* RbVN2 [Fd-3m]: PET-MAD-S 1.6 (machine-learned potential) formation energy -0.98 eV/atom
* ZrPt4S5Se5 [Cm], sheet, 1 layer: r2SCAN+D3(BJ) formation energy -0.62 eV/atom
* Ta4NbMo5 [P4/mmm]: MACE-MPA-0 (machine-learned potential) formation energy -0.18 eV/atom
* SrAgTaS4 [P21/m]: GAM formation energy -0.85 eV/atom
* Ca₂La₂Pd₂CuAg [#8]: HSE06 formation energy -0.56 eV/atom
* Ba₂ScTiO₆ [#225]: GGA-PBEsol formation energy -3.08 eV/atom
* SrCa3Ge2 [Pmc21]: HSE06 formation energy -0.64 eV/atom
* Sr2Cu2BiSb [C2/m]: r²SCAN formation energy -0.74 eV/atom
* BaSrCa₄O₆ [#12]: WC (remark: doubtful: it includes the strain energy of another functional's geometry) formation energy -3.11 eV/atom
* Cd₂ZnS₂Te [#156]: r2SCAN+D3(BJ) formation energy -0.67 eV/atom
* MgHg4STe4 [Imm2]: GGA-PBEsol formation energy -0.32 eV/atom
* DyAgPb [#186]: GGA-PBEsol formation energy -0.46 eV/atom
* BaSrGa₂F₁₀ [#5]: LDA (remark: doubtful: it includes the strain energy of another functional's geometry) formation energy -3.47 eV/atom
* ScInAlN3 [C2/c]: TPSS (remark: doubtful: it includes the strain energy of another functional's geometry) formation energy -0.91 eV/atom
* Hf₄SiC₂ [#63]: AM05 (remark: doubtful: it includes the strain energy of another functional's geometry) formation energy -0.87 eV/atom
* Ca₄RhAu₃ [#166]: GGA-PBEsol formation energy -0.62 eV/atom
* CuAgAu₂In₂Al₂Te₈ [#5]: r2SCAN+D3(BJ) formation energy -0.31 eV/atom
* Hf₃N [#182]: r²SCAN formation energy -1.05 eV/atom
* Cu₄MoWSe₈ [#119]: r2SCAN+rVV10 formation energy -0.38 eV/atom
* ordered W₀.₅Mo₀.₅ [#227]: PET-MAD-S 1.6 (machine-learned potential) formation energy 0.00 eV/atom
* Ir₄CuAlGa₂ [#38]: HSE06 formation energy -0.60 eV/atom
* GeCr₂VS₆ [#146]: MACE-MPA-0 (machine-learned potential) formation energy -0.58 eV/atom
* MoPtPdNi [P4mm]: HSE06 (remark: doubtful: it includes the strain energy of another functional's geometry) formation energy -0.11 eV/atom
* AuCuSn₃ [#2]: HSE06 (remark: doubtful: it includes the strain energy of another functional's geometry) formation energy 0.02 eV/atom
* Sn5GeSe6 [C2/m]: GGA-PBEsol formation energy -0.40 eV/atom
* Ga₃AlSeTe₅ [#8]: r²SCAN formation energy -0.48 eV/atom
* Zn₃Ta₂O₈ [#15]: SevenNet-l3i5 (machine-learned potential) formation energy -2.20 eV/atom
* TiVS2 [P-31m]: LDA (remark: doubtful: it includes the strain energy of another functional's geometry) formation energy -1.47 eV/atom
* NbSn₂PtTe₂Se₆ [#2]: LDA (remark: doubtful: it includes the strain energy of another functional's geometry) formation energy -0.35 eV/atom
* ScAg3P2O8 [C2/m]: HSE06 formation energy -2.03 eV/atom
* Zr₂O [#136]: SevenNet-0 (machine-learned potential) (remark: doubtful: it relaxed to a cell whose proportions differ from the given one's by over 8%) formation energy -1.77 eV/atom
* Ru₂RhAl₃ [#164]: mBEEF (remark: doubtful: it includes the strain energy of another functional's geometry) formation energy -1.02 eV/atom